Simulation summary

the gas-phase reaction HCl → Cl + H was studied in a collision-limit estimate on ωB97M(2)//PBE0-D3(BJ) with Lindemann falloff (remark: not checked against measurements), where its decadic logarithm of the maximum rate coefficient in s⁻¹ at 300 °C in 100 Pa of N2 equals -31.8.
the gas-phase reaction SiF(CH3)3 → SiF(CH2)(CH3)2 + H was studied in a collision-limit estimate on ωB97M(2)//PBE0-D3(BJ) with Lindemann falloff (remark: not checked against measurements), where its decadic logarithm of the maximum rate coefficient in s⁻¹ at 300 °C in 100 Pa of N2 equals -21.4.